{"compound": "MgZnSiO4", "space_group": "Imma", "system": "boron incorporated on the silicon sublattice, 1 out of 8", "method": "r2SCAN meta-GGA", "substitutional energy [eV]": 3.95}
{"compound": "Ga5Al2As7", "space_group": "Cm", "system": "germanium incorporated on the gallium sublattice (site 2 of 5), 1 out of 15", "method": "DFT (PBEsol)", "remark": "doubtful", "substitutional energy [eV]": 1.15}
{"compound": "Si4GeC3", "space_group": "P-43m", "system": "boron incorporated on the germanium sublattice, 1 out of 4", "method": "DFT (PBEsol)", "substitutional energy [eV]": -1.97}
{"compound": "GaAl2N3", "space_group": "P3m1", "system": "oxygen incorporated on the nitrogen sublattice (site 5 of 6), 1 out of 24", "method": "DFT-LDA", "remark": "doubtful: it includes the strain energy of another functional's geometry", "substitutional energy [eV]": 0.06}
{"compound": "ordered Ge0.5Si0.5O2", "space_group": "Cmmm", "system": "bismuth incorporated on the germanium sublattice, 1 out of 4", "method": "DFT (PBEsol)", "substitutional energy [eV]": 5.28}
{"compound": "WMo2CrN4", "space_group": "P-3m1", "system": "manganese incorporated on the chromium sublattice, 1 out of 4", "method": "DFT-LDA", "remark": "doubtful", "substitutional energy [eV]": 0.64}
{"compound": "rock-salt VC", "space_group": "Fm-3m", "system": "phosphorus incorporated on the carbon sublattice, 1 out of 16", "method": "DFT-LDA", "substitutional energy [eV]": 1.26}
{"compound": "SrIn2P2", "space_group": "P63/mmc", "system": "barium incorporated on the strontium sublattice, 1 out of 6", "method": "MACE-MPA-0 (machine-learned potential)", "substitutional energy [eV]": 0.22}
{"compound": "D022 TiAl3", "space_group": "I4/mmm", "system": "Hf substituting for Ti, 1 in 9", "method": "r2SCAN+rVV10", "remark": "doubtful: it includes the strain energy of another functional's geometry", "substitutional energy [eV]": 0.15}
{"compound": "CSi7", "space_group": "R3", "system": "arsenic incorporated on the silicon sublattice (site 3 of 3), 1 out of 28", "method": "SevenNet-l3i5 (machine-learned potential)", "substitutional energy [eV]": -0.01}
{"compound": "cubic BaF2", "space_group": "Fm-3m", "system": "Sr substituting for Ba, 1 in 8", "method": "PET-OMat-S (machine-learned potential)", "substitutional energy [eV]": -0.04}
{"compound": "MgZrN2", "space_group": "R-3m", "system": "indium incorporated on the magnesium sublattice, 1 out of 7", "method": "MACE-MPA-0 (machine-learned potential)", "substitutional energy [eV]": 2.55}
{"compound": "GaAl5As6", "space_group": "P3m1", "system": "indium incorporated on the aluminum sublattice (site 4 of 5), 1 out of 15", "method": "r2SCAN+D3(BJ)", "remark": "doubtful: it includes the strain energy of another functional's geometry", "substitutional energy [eV]": 0.55}
{"compound": "Al2InGa3Sb6", "space_group": "P31m", "system": "lead incorporated on the gallium sublattice, 1 out of 9", "method": "AM05", "remark": "doubtful: it includes the strain energy of another functional's geometry", "substitutional energy [eV]": 0.87}
{"compound": "TaW3Se4Te4", "space_group": "P3m1", "system": "antimony incorporated on the tellurium sublattice (site 2 of 4), 1 out of 12", "method": "rVV10", "substitutional energy [eV]": 1.09}
{"compound": "RbAu4In2", "space_group": "I4/mcm", "system": "cesium incorporated on the rubidium sublattice, 1 out of 4", "method": "DFT (PBEsol)", "substitutional energy [eV]": 0.19}
{"compound": "ordered Zr0.25Ti0.75O2", "space_group": "Pm", "system": "niobium incorporated on the titanium sublattice (site 3 of 3), 1 out of 6", "method": "LAK", "remark": "doubtful: it includes the strain energy of another functional's geometry", "substitutional energy [eV]": 2.34}
{"compound": "WMoSe3Te", "space_group": "P3m1", "system": "I substituting for Te (next to 3 Mo), 1 in 6", "method": "DFT (PBE)", "remark": "doubtful: it includes the strain energy of another functional's geometry", "substitutional energy [eV]": 1.07}
{"compound": "HfMoN2", "space_group": "P-6m2", "system": "oxygen incorporated on the nitrogen sublattice, 1 out of 18", "method": "DFT (PBEsol)", "substitutional energy [eV]": -0.73}
{"compound": "ordered In0.5Al0.5P0.5Sb0.5", "space_group": "R3m", "system": "tin incorporated on the phosphorus sublattice, 1 out of 7", "method": "PBE+D3", "substitutional energy [eV]": 0.56}
{"compound": "WSiGe", "space_group": "Cmmm", "system": "gallium incorporated on the silicon sublattice, 1 out of 12", "method": "DFT (PBE)", "remark": "doubtful: it includes the strain energy of another functional's geometry", "substitutional energy [eV]": 0.33}
{"compound": "NaMg4Sc", "space_group": "F-43m", "system": "tantalum incorporated on the scandium sublattice, 1 out of 4", "method": "DFT (PBEsol)", "substitutional energy [eV]": 2.83}
{"compound": "HfNbCN", "space_group": "R3m", "system": "tantalum incorporated on the niobium sublattice, 1 out of 7", "method": "DFT (PBE)", "remark": "doubtful: it includes the strain energy of another functional's geometry", "substitutional energy [eV]": -0.06}
{"compound": "MgZn5S3Te3", "space_group": "Pm", "system": "gallium incorporated on the zinc sublattice (site 2 of 5), 1 out of 10", "method": "PBE+D3(BJ)", "remark": "doubtful: it includes the strain energy of another functional's geometry", "substitutional energy [eV]": 1.15}